Calculated properties

We ran PBEsol on Cu4ErZn (F-43m, no. 216) (lattice parameters set to ScCu4Zn values) and found that its total magnetic moment per atom is 0.44 μ_B/atom.
When Br6InNa2Sc (R3, no. 146) is calculated with PBEsol, the Debye temperature from elastic constants is 135.8 K.
We ran r2SCAN on ZnCdSe2 (Cm) (at 1 GPa) and found that its lowest optical-branch frequency at the BZ center (negative for an imaginary mode) is 35.40 cm⁻¹, its mean clamped-ion dielectric constant is 6.505 and its zero-frequency electronic refractive index (directional average) is 2.550.
We ran SCAN on Heusler AlRu2Ta (Fm-3m, no. 225) and found that its average volume per atom is 14.3 A^3/atom.